Computed values

| Crystal | Symmetry | Case | Functional | Remark | Result |
|---|---|---|---|---|---|
| bond scission of adsorbed Al(CH3)3Cl that gives Al(CH3)3* and Cl* on ruthenium (0001) | - | - | harmonic transition-state theory on optB88-vdW//rev-vdW-DF2 | the same calculation in rev-vdW-DF2 missed its lab check on barriers; a bond is so stretched that an adsorbate may be little more than its pieces; only an estimate, as no saddle converged | log10 of the forward rate constant in s⁻¹ (200 °C) 10.4; log10 of the forward rate constant in s⁻¹ (300 °C) 10.9; log10 of the forward rate constant in s⁻¹ (400 °C) 11.2 |
| HfO4Zr | Pc | N_{i}, spin-polarized, total moment 1 μB at charge state +4 and 0 μB at charge state +3, not the lowest-energy structure but a metastable one at charge state +4 | DD-r2SCAN + one-dimensional multiphonon theory with HSE06 coupling | one charge is never the lowest (negative U); the host also self-traps holes; from an extrapolated curve; the repulsion is overstated; such values missed their lab check badly, and real capture can be far faster | direct multiphonon capture cross-section at 300 K (hole capture at charge +3) 3.2e-20 cm² |
| α-cristobalite SiO2(101) with 4.9 silicon–hydrogen bonds per nm² | - | recoil ejection of Si from the surface, Si recoil perpendicular to and away from the surface, site 2.36 Å below the outermost atom, 4 Si–O surface bonds, cell area 1.63 nm², 0 K | r2SCAN molecular dynamics | not checked against measurements; it passes close to another atom | threshold recoil energy (at which the Si leaves as SiO) 29.6 eV |
| Ge(111)-H surface | - | neutral Se atom on Ge's site, lateral cell area of 1.25 nm² | rev-vdW-DF2//r2SCAN+rVV10 | r2SCAN+rVV10 missed its lab check | segregation energy from the eighth atomic layer to the top atomic layer (negative if favourable) -0.52 eV; segregation energy from the eighth atomic layer to the fourth atomic layer (negative if favourable) 0.02 eV; segregation energy from the eighth atomic layer to the top atomic layer, with that site's H gone to the gas as ½ H2 (negative if favourable) -1.22 eV |
| transfer of one hydrogen atom from CH3OH* to the surface, leaving CH2OH*, on Ir(111) initially covered with 1.9 Cp rings/nm² | - | lateral cell area: 1.61 nm² | r2SCAN+rVV10//rev-vdW-DF2 | not checked against measurements; the layer has a lower arrangement that the search missed | reaction energy (each species adsorbed separately) -0.42 eV |
| interstitial H atom in amorphous InGaSnZnO of composition In:Ga:Sn:Zn = 2:1:1:2 | - | charge state -1, H forms a hydroxyl on an O with one Sn (2.05 Å) and two In neighbours (2.22, 2.58 Å), nearest other O 1.46 Å from H | DFT (r2SCAN) | a learned potential made the glass; this method's wavenumbers just missed their lab check | harmonic O-H stretch wavenumber 2462 cm-1; O-H bond length 1.030 Å; Bader charge of H 0.61 e |
| CW | P-6m2 | isolated 1.28 nm thick (0001) slab, ordered array of 6.8 fluorine adatoms per nm² on the upper face of 9 atomic layers ending in tungsten on both sides | DFT (r2SCAN) | - | density of states at the Fermi level (per atom of the conductor) 0.193 states/(eV atom) |
| a-In–Ga–Zn–O with cation ratio In:Ga:Zn = 4:2:3 | - | Zn atom (bonded to 4 O; 3.84 Å from the defect) at an O vacancy holding one H (charge -1; as H on metal; the missing O was bonded to 1 In, 1 Ga and 1 Zn; nearest metals Ga at 1.8 Å, Zn at 2.5 Å, In at 2.6 Å, Zn at 3.0 Å and In at 3.5 Å) | DFT (r2SCAN) | such values missed their lab check; a learned potential made the glass; it may ionize in a larger cell; metals trap two of the electrons, and in HSE06 such forms are almost never as stable as charge +1 | quadrupole coupling C_Q of ⁶⁷Zn 20.2 MHz; field-gradient asymmetry η 0.20 |
| Mo | Im-3m | ordered alloy formed by replacing 1 out of every 16 Mo atoms with V, Mo15V (Pm-3m), neutral cell, [100] uniaxial tension with lateral and shear stresses relaxed | RPBE | not checked against measurements; earlier instabilities weren't tested | ideal tensile strength (first peak of the true stress) 27.1 GPa; engineering tensile strain at the peak stress 12.5 % |
| a-In-Zn-O (cation ratio In:Zn = 2:1) | - | O atom (bonded to 2 In and 1 Zn; 2.72 Å from the defect) at interstitial H (charge -1; as H on metal; nearest metals In at 1.8 Å, In at 2.0 Å, Zn at 2.9 Å, Zn at 3.1 Å and In at 3.4 Å) | DFT (r2SCAN) | such values missed their lab check; a learned potential made the glass; usually not the lowest form at this charge | quadrupole coupling C_Q of ¹⁷O 6.22 MHz; field-gradient asymmetry η 0.45 |
| HfO2, tetragonal, S.G. P42/nmc, cation sites 6.25% Al and 3.12% W | - | fully relaxed Hf29Al2WO64 supercell, one special quasi-random structure | r2SCAN+rVV10 | not checked against measurements; the tetragonal cell is distorted, and is tetragonal only on average | calculated band gap (counting any defect levels) 3.2 eV |
| initially clean Si(100)-p(2×2) buckled-dimer surface with F at a coverage of 16.9 × 10¹⁴ cm⁻² | - | one impact of a neutral 25 eV Ar atom, 0° incidence (along the normal), aimed 0.1 Å from the top Si atom, passing an F 0.7 Å above the top at 1.43 Å and another F 0.7 Å above the top at 1.53 Å, slab temperature 0 K | r2SCAN molecular dynamics | not checked against measurements; one trajectory, not a mean | number of the slab's bonds left broken (between the atoms that remain, after relaxing) 1; number of new bonds in the slab (between the atoms that remain, after relaxing) 2 |
| β-Ga2O3 | C2/m | Bi_{Ga}, Ga site surrounded by 6 O atoms averaging 2.00 Å away, m_tot(q = +2) = 0 μB, m_tot(q = +1) = 1 μB | hybrid DFT (HSE06) | from an extrapolated curve; such barriers missed their lab check, and real ones can be far lower | classical capture barrier from the configuration-coordinate curves (electron capture at charge +2) 0.20 eV |
| orthorhombic antipolar HfO2 (space group No. 61, Pbca) containing lanthanum on 6.25% of its cation sites and charge-balancing oxygen vacancies on 1.56% of its O sites | - | on a (001) polar-phase template at +1% epitaxial strain, in its own energetically favored orientation, one Hf30La2O63 quasirandom configuration | DFT (LDA) | not checked against measurements | shortest edge of the pseudocubic cell 4.947 Å; middle edge of the pseudocubic cell 5.053 Å; longest edge of the pseudocubic cell 5.263 Å |
| pristine GaAs (110) facet | - | N atom (in H3N2; bonded to 2 H and N, and to Ga of the surface) of the adsorbed product of the step N2H4 → NHNH2* + H* (N2H4 dissociates at a bond to H), 0.74 nm⁻² coverage | PBEsol ΔSCF on r2SCAN+rVV10 geometries | its lab check passed, but had no case like this; the product may have lower forms | core-level N 1s binding energy (from the vacuum level of the adsorbate-free surface, calibrated to one measured line) 405.27 eV |
| hydroxylated wz-ZnO(0001) (5.6 μ-OH nm⁻²) | - | surface Zn atom (bonded to 3 O, and to N of the adsorbate; 1.1 Å below the adsorbate-free surface's top heavy atom) beside the adsorbed product of the step O-H* + Ga(NMe2)3 → O-Ga(NMe2)2* + HNMe2, 0.92 nm⁻² coverage | r2SCAN ΔSCF on r2SCAN+rVV10 geometries | its lab check passed, but had no case like this; the slab has an unscreened polarization field; the slab's own field lowers the top's lines by roughly 0.2 eV against the substrate's; the product may have lower forms | initial-state part of the Zn 2p3/2 shift (relative to the substrate's own line) 0.20 eV |
| MoC | P-6m2 | F trapped at a vacancy of C, F next to 6 Mo and 8 C | DFT (r2SCAN) | - | shortest F-Mo distance 2.27 Å; shortest F-C distance 2.80 Å; distance of F from the nearest ideal C site (a vacated one) 0.00 Å |
| NNb | P-6m2 | Ag in solid solution, chemical-potential range limited by precipitation of the pure elements or by vacancies forming spontaneously, without other compounds as competing phases | DFT (r2SCAN) | this method missed its lab check; this route is in doubt | equilibrium activation energy of diffusion by N vacancies, from its most stable site (Nb-rich) 8.32 eV; equilibrium activation energy of diffusion by N vacancies, from its most stable site (N-rich) 16.29 eV |
| AlN(10-10) with coadsorbed NH2 and H, one on each first-layer Al and N atom, respectively | - | C atom (bonded to 3 H and Al; C-Al 1.95 Å) of intact adsorbed AlMe2Cl, 1.08 nm⁻² coverage | HSE06 ΔSCF on r2SCAN+rVV10 geometries | not checked against measurements | core-level C 1s binding-energy shift (relative to C bonded to 3 H and Al in gaseous AlMe2Cl) -2.50 eV |
| dissociation of CH3OH* into CH3O* and H* on the Si-terminated HfSi(210) surface (lattice parameters b < c < a) | - | - | harmonic transition-state theory on r2SCAN+rVV10//rev-vdW-DF2 | the same calculation in rev-vdW-DF2 missed its lab check on barriers | log10 of the forward rate constant in s⁻¹ (200 °C) 8.3; log10 of the forward rate constant in s⁻¹ (300 °C) 9.1; log10 of the forward rate constant in s⁻¹ (400 °C) 9.7; log10 of the backward rate constant in s⁻¹ (300 °C, per site at unit coverages) 2.8; log10 of the reaction probability per collision from the gas (300 °C) 0.0 |
| BN | F-43m | cleavage on the (100) plane, with a stepped cut in a cell of 5.11 × 5.11 Å | DFT (r2SCAN) | not checked against measurements; may depend on the slab's thickness | relaxed work of separation (both faces together, for the lowest structure found in r2SCAN) 9.59 J/m² |
| F-bearing fluorinated hexagonal La2O3(0001), restructured, after 0.8 HF/nm² have adsorbed | - | reaction HF(g) → HF(surface, split or whole), A = 1.20 nm² per surface cell | RPBE//r2SCAN+rVV10 | not checked against measurements; a rebuilt layer, which a real surface needn't reach | mean reaction energy (from zero up to this coverage) -0.45 eV |
| ferroelectric o-phase (Pca21) Hf0.5Zr0.5O2 (001) layer between two grounded O-terminated RuO2 (100) contacts | - | 8 cation planes thick, ordered alloy, rutile RuO2 strained to fit the film, abrupt single-domain model, polarization counted from cubic fluorite, with 1/2 H added for each outermost cation at its top interface, polarized away from the top interface, at the interface that the polarization points toward | r2SCAN+rVV10 | not checked against measurements; the film reconstructed here | areal density of contacts from the film's Zr to the electrode's O 6.3 per nm²; shortest length of contacts from the film's Zr to the electrode's O 2.03 Å; mean length of contacts from the film's Zr to the electrode's O 2.18 Å; areal density of contacts from the film's Hf to the electrode's Ru 7.6 per nm²; shortest length of contacts from the film's Hf to the electrode's Ru 2.67 Å; mean length of contacts from the film's Hf to the electrode's Ru 3.32 Å |
| N6Ta5 | P6_3/mcm | H bound to the N vacancy, N vacancy creation plus H insertion beside 4 Ta, chemical potentials set by H2 gas and pure nitrogen | r2SCAN+rVV10 on rescaled r2SCAN geometries | not checked against measurements; the real crystal is probably full of vacancies, unlike this ideal one | solution energy (without zero-point energy) 2.14 eV; solution energy (with zero-point energy from r2SCAN) 2.19 eV |
| N3Ta4 | I4/mmm | In_{i}, vacancy-ordered B1 superstructure | optB86b-vdW on r2SCAN geometries | not checked against measurements | solution energy (against bulk In) 8.43 eV |
| a-In-Ga-O (cation ratio In:Ga = 1:5) | - | O atom (bonded to 1 In and 3 Ga; to 3 Ga without the defect; 3.33 Å from the defect) at an O vacancy (charge +2; the missing O was bonded to 3 Ga; nearest metals Ga at 1.8 Å, Ga at 2.3 Å, Ga at 2.4 Å, Ga at 2.5 Å and In at 3.5 Å) | HSE06 on r2SCAN geometries | such values missed their lab check; a learned potential made the glass | quadrupole coupling C_Q of ¹⁷O 2.60 MHz |
| a-Ga-Zn-O (cation ratio Ga:Zn = 1:2) | - | O atom (bonded to 2 Ga and 2 Zn; 3.94 Å from the defect) at interstitial H (charge +1; as a hydroxyl; nearest metals Ga at 2.3 Å, Zn at 2.4 Å, Ga at 2.4 Å, Ga at 2.6 Å and Zn at 2.7 Å) | HSE06 on r2SCAN geometries | such values missed their lab check; a learned potential made the glass | quadrupole coupling C_Q of ¹⁷O -2.66 MHz |
| AlN model cluster Al(OH)F(H2O)-NHAl(OH)2(H2O) at the second transition state of its aluminum–nitrogen bond scission by HCl in aqueous medium | - | 3 further explicit waters, etchant at 1 mol/L, its parts already together, a path on which the metal first binds the new group; at this point: Al-N breaks and H transfer | B3LYP-D4/C-PCM | - | Al-N distance (bond to the leaving group) 3.442 Å; magnitude of the imaginary frequency 67 cm-1 |
| MgO2Zn | Pmc2_1 | In_{Zn}, alloy with ordered site occupancies | hybrid DFT (HSE06) | a lower state may be missing; a further charge may be stable; this method missed its lab check | highest stable charge 1 e; lowest stable charge 0.00 e |
| α-Al2O3(0001) bearing 15.3 bridging OH per nm² (hydroxylated) | - | reaction O-H* + SiMe2(OMe)2 → O-SiMe2(OMe)* + MeOH (first ligand exchange), lateral cell size 1.37 nm² | RPBE//r2SCAN+rVV10 | r2SCAN+rVV10 missed its lab check on barriers; a higher saddle may lie on the way | activation barrier (from the adsorbed state) 2.02 eV; transition-state energy (relative to the separated reactants) 2.25 eV; reverse barrier (from the adsorbed products) 1.70 eV; overall barrier (largest rise from any state to a later one, desorption included) 2.25 eV |
| interstitial oxygen near the interface between amorphous Al2O3 and the underlying amorphous InGaZn4O7 | - | interface 1, depth 5.7 Å into a-InGaZn4O7, CN(Ga) = 1 and CN(Zn) = 2 for charge +1, CN(Ga) = 3 for charge -2 | hybrid DFT (HSE06) | one site in one model; the glass itself may hold the carrier; includes a wider rearrangement of the stack; the defect moves or rebonds away from this site; not converged with the cell's size; its depth differs with its charge; this method missed its lab check; includes rebonding | mass-weighted displacement ΔQ between the charge states (0/-2) 29.2 amu^½ Å |
| monoclinic ZrO2 | P21/c | Cl on O's site next to Mg on Zr's site, charge 0, spin 1/2, on the O site with 3 Zr at a mean 2.09 Å, about C1 symmetry | DD-PBE0 on HSE06 geometries | this charge is never the stable one | net spin on all the Cl atoms 0.11 electrons; net spin on all the Mg atoms 0.00 electrons; net spin on all the O atoms 0.91 electrons; net spin on all the Zr atoms -0.02 electrons |